Simulation summary

HSE06 hybrid DFT gives a near-interface O vacancy with N incorporated in an amorphous Al2O3/bixbyite In2O3(001) stack (z = 1.2 Å into amorphous Al2O3, with z = 0 at interface 1) (remark: one site in one model) a net spin moment (charge state +3) of 0.00 μB, a length of the N atom's shortest bond, to O (charge state +3) of 1.453 Å and an intrinsic atomic orbital (IAO) charge of the N atom (charge state +3) of -0.20 e. HSE06 hybrid DFT predicts that an N vacancy near the interface of Si3N4 on GaN(1-100) (4.1 Å into the amorphous Si3N4 from interface 2, at a site bonded to 3 Si) (remark: one site in one model) has a net spin moment (charge state +1) of 0.00 μB and a shortest distance across the vacancy, Si-Si (charge state +1) of 2.47 Å. HSE06 hybrid DFT predicts that interstitial O near the interface of HfO2 on Ge(001) (0.5 Å into the Ge from interface 1, the upper (001) face of Ge against HfO2, bonded to 2 Ge at charge +2, bonded to 1 Ge + 1 Hf at charge -2) (remark: one site in one model) has a net spin moment (charge state +2) of 0.00 μB, a length of the O atom's shortest bond, to Ge (charge state +2) of 1.746 Å and an intrinsic atomic orbital (IAO) charge of the O atom (charge state +2) of -0.83 e. HSE06 hybrid DFT gives vacant O site near the boundary between non-crystalline ZrO2 and non-crystalline Al2O3 (site in the amorphous ZrO2 film, 3.2 Å off interface 1, CN = 3 (Zr)) (remark: one site in one model) a net spin moment (charge state +2) of 0.00 μB and a shortest distance across the vacancy, Zr-Zr (charge state +2) of 3.46 Å.